DFT results

- Ni6FeMn [P4/mmm]: PET-OMat-S (machine-learned potential) lowest q = 0 optical phonon frequency ν_opt (minus sign if imaginary) 156.4 cm-1
- germanium carbide [P6_3/mmc]: vdW-DF2 (remark: without LO-TO splitting) top zone-centre optical mode 778 cm-1